First-principles data

(10-10)-oriented β-Si3N4 with 4.5 NH2 and 4.5 NH surface species per nm², band of the rock of NH2 bonded to Si (4 modes per cell) at the reacting site before the step N-H* + Hf(NMe2)4 → N-Hf(NMe2)3* + HNMe2, A_cell = 1.3 nm² | PBEsol (remark: not checked against measurements; rough, from few k-points) | total in-plane IR intensity per cell (both components added): 760 km/mol
Al2O3 on Si(001), O atom (bonded to 1 H at 0.98 Å and 2 Al at 1.86 to 1.93 Å; bonded to the added H; 2.3 Å into the amorphous Al2O3 from the interface) at an O vacancy with added 2 H (charge +2; 1.0 Å into the amorphous Al2O3 from the interface) in a stack | HSE06 ΔSCF (remark: atoms' shifts narrowly missed their lab check; one small model of the interface; includes a wider rearrangement of the stack; the passivant doesn't stay bonded at the defect) | O 1s XPS peak shift toward higher binding energy from the average position inside the amorphous Al2O3 before the defect is introduced: 2.10 eV
amorphous HfO2 with 6.7 OH per nm², surface O atom (bonded to 2 Hf, and to N of the adsorbate; 2.2 Å below the adsorbate-free surface's top heavy atom) beside intact adsorbed NH, coverage 0.84 per nm² | PBEsol ΔSCF on r2SCAN+rVV10 geometries (remark: its lab check passed, but had no case like this; one small patch, and a learned potential made the glass; a bond of the surface opens) | O 1s binding energy (referenced to the vacuum level of the adsorbate-free surface, calibrated to one measured line): 536.17 eV | O 1s binding energy shift relative to the substrate peak: 1.66 eV
amorphous GeO2, one N2 molecule, at one cell's bottleneck, in a ring of 8 Ge and 8 O atoms, centred 1.38 Å from the nearest atom of the undisturbed glass, closest contact N to O 2.63 Å | PBE0-D3(BJ) on r2SCAN+rVV10 geometries (remark: not checked against measurements; a learned potential made the glass; bonds of the glass change) | bottleneck energy of the easiest permeation path through the glass, relative to the permeant in vacuum: 1.50 eV | bottleneck energy of the easiest diffusion path through the glass, relative to the most stable site: 1.82 eV